Simulation summary

MoTaS3Se (P3m1) (+2% [1-100] uniaxial strain) was studied in RPBE, where its electronic DOS in a window of about ±0.2 eV centered on the Fermi energy equals 0.416 states/eV per atom.

Within r2SCAN, SnSb2Se2Te2 (R-3m) (+0.8% biaxial strain in the (0001) plane) is found to have an electronic DOS in a window of about ±0.2 eV centered on the Fermi energy of 0.329 states/eV per atom, a strain energy of 0.774 meV per atom and an average in-plane normal stress (+ tensile, − compressive) of 0.544 GPa.

Within PBE+D3(BJ), AgCu2Au (P3m1) is found to have an electronic DOS in a window of about ±0.2 eV centered on the Fermi energy of 0.297 states/eV per atom and a ⟨vF⟩ of 10.80 10⁵ m/s.

CaZn2 (P6/mmm) (+2% biaxial strain in the (0001) plane, other dimensions held) was studied in r2SCAN, where its electronic DOS in a window of about ±0.2 eV centered on the Fermi energy equals 0.627 states/eV per atom, its ⟨vF⟩ equals 6.193 10⁵ m/s and its average in-plane normal stress (+ tensile, − compressive) equals 2.273 GPa.

Within PBE, a two-dimensional crystal of TaWS2Se2 is found to have an electronic DOS in a window of about ±0.2 eV centered on the Fermi energy of 0.535 states/eV per atom.

LaB6 (Pm-3m) was studied in WC, where its electronic DOS in a window of about ±0.2 eV centered on the Fermi energy equals 0.130 states/eV per atom.

Ni4Co2FeMn (Pmm2) ((010)-plane biaxial strain: +0.5%) was studied in PBE, where its electronic DOS in a window of about ±0.2 eV centered on the Fermi energy equals 0.901 states/eV per atom, its spin polarization around the Fermi energy equals -33.14 %, its maximum atom-resolved spin moment equals 3.258 μ_B, its strain energy equals 0.373 meV per atom and its average in-plane normal stress (+ tensile, − compressive) equals 1.075 GPa.

Within PBEsol, a two-dimensional crystal of ReMoS2Te2 (uniaxial strain of +2.4% parallel to the shortest primitive vector) is found to have an electronic DOS in a window of about ±0.2 eV centered on the Fermi energy of 0.578 states/eV per atom, a strain energy of 4.956 meV per atom and a 2D uniaxial stress σ (positive in tension) of 1.890 N/m.

Within LDA, a two-dimensional crystal of TiSSe is found to have an electronic DOS in a window of about ±0.2 eV centered on the Fermi energy of 0.287 states/eV per atom.

Within PBE, NbTiN2 (P4/mmm) is found to have an electronic DOS in a window of about ±0.2 eV centered on the Fermi energy of 0.453 states/eV per atom.

PdCo2 (P-3m1) was studied in SCAN, where its electronic DOS in a window of about ±0.2 eV centered on the Fermi energy equals 0.729 states/eV per atom, its ⟨vF⟩ equals 4.216 10⁵ m/s, its spin polarization around the Fermi energy equals -62.17 % and its maximum atom-resolved spin moment equals 1.920 μ_B.

MnP-type NiSi (Pnma) (external pressure of 20 GPa) was studied in PBE, where its electronic DOS in a window of about ±0.2 eV centered on the Fermi energy equals 0.216 states/eV per atom.